Simulation summary

## FeSc2CrN4 (C2)
r2SCAN+rVV10 results
volume: 10.2 Å3/atom